At the HSE06 level, the (100) Ga2InP2Sb surface in Imm2, orthorhombic (d_slab = 8.1 Å) shows a surface energy of 0.53 J/m2.
According to PET-MAD-S 1.6 (machine-learned potential), the (001) Ca8Mg2Rh surface in C2/m, monoclinic (d_slab = 20.1 Å) has a surface energy of 0.53 J/m2.
At the SevenNet-0 (machine-learned potential) level, the (100) LiO2RbZn surface in C2/m, monoclinic (d_slab = 14.3 Å) shows a surface energy of 0.40 J/m2.
At the r2SCAN+rVV10+SOC level, the (010) MoTa5 surface in Cmmm, orthorhombic (d_slab = 20.8 Å) shows a surface energy of 3.03 J/m2.
At the optB88-vdW level, the (11-20) Ba2Ga2SrZn2 surface in R-3m, rhombohedral (d_slab = 6.7 Å) (remark: doubtful: it includes the strain energy of another functional's geometry) shows a surface energy of 0.63 J/m2.
According to r2SCAN, the (010) K2Li2S4Th surface in C2/m, monoclinic (d_slab = 6.2 Å) has a surface energy of 0.76 J/m2.
According to PBEsol, the (100) SbScSr surface in P4/nmm, tetragonal (d_slab = 9.0 Å) has a surface energy of 0.84 J/m2.
According to vdW-DF-cx, the (11-20) surface of corundum-type V2O3 in R-3c (9.5 Å film) (remark: doubtful: it includes the strain energy of another functional's geometry) has a surface energy of 1.71 J/m2.
According to PBEsol, the (010) BaCaSi surface in Pnma, orthorhombic (d_slab = 10.0 Å) has a surface energy of 0.69 J/m2.
According to PBEsol, the (11-20) CsLaSTe surface in R3m, rhombohedral (d_slab = 4.5 Å) has a surface energy of 0.37 J/m2.
According to PBEsol, the (001) surface of Rb3AuSn4 in Pmmn (13.1 Å film) has a surface energy of 0.44 J/m2.
At the WC level, the (001) CuMg5Rh6 surface in Immm, orthorhombic (d_slab = 19.4 Å) (remark: doubtful: it includes the strain energy of another functional's geometry) shows a surface energy of 1.80 J/m2.
According to PET-OMat-S (machine-learned potential), the (11-20) Ce2O2S surface in P-3m1, trigonal (d_slab = 7.8 Å) has a surface energy of 0.85 J/m2.
At the HSE06 level, the (0001) Bi2S3 surface in R-3c, rhombohedral (d_slab = 6.2 Å) shows a surface energy of 0.30 J/m2.
At the HSE12 level, the (11-20) CRhTi2 surface in R-3m, rhombohedral (d_slab = 7.4 Å) (remark: doubtful: it includes the strain energy of another functional's geometry) shows a surface energy of 2.52 J/m2.
According to EAM (force field), the (11-20) Co5FePd2 surface in P3m1, trigonal (d_slab = 6.4 Å) has a surface energy of 1.95 J/m2.
According to optB88-vdW, the (010) LiO3 surface in Imm2, orthorhombic (d_slab = 7.5 Å) (remark: doubtful: it includes the strain energy of another functional's geometry) has a surface energy of 0.74 J/m2.
At the HSE06 level, the (10-10) Ga2RuSc4Zn surface in R-3m, rhombohedral (d_slab = 5.3 Å) (remark: doubtful: it includes the strain energy of another functional's geometry) shows a surface energy of 1.63 J/m2.
At the LAK level, the (001) RaTe surface in Fm-3m, cubic (d_slab = 10.7 Å) (remark: doubtful: it includes the strain energy of another functional's geometry) shows a surface energy of 0.28 J/m2.
According to HISS, the (100) surface of Mg2Pd in I4/mcm (9.5 Å film) (remark: doubtful: it includes the strain energy of another functional's geometry) has a surface energy of 1.25 J/m2.
At the PBEsol level, the (110) ordered Hg0.5Zn0.5O surface in I-42d, tetragonal (d_slab = 3.5 Å) shows a surface energy of 0.48 J/m2.
At the LDA level, the (10-10) surface of La2Zn6Ge3 in P-62m (6.6 Å film) (remark: doubtful: it includes the strain energy of another functional's geometry) shows a surface energy of 1.15 J/m2.
At the HSE06 level, the (001) surface of K2HgTe2 in C2/m (8.4 Å film) (remark: doubtful: it includes the strain energy of another functional's geometry) shows a surface energy of 0.05 J/m2.
At the LDA level, the (100) BeCdSe2 surface in Pmn21, orthorhombic (d_slab = 11.7 Å) (remark: doubtful: it includes the strain energy of another functional's geometry) shows a surface energy of 0.44 J/m2.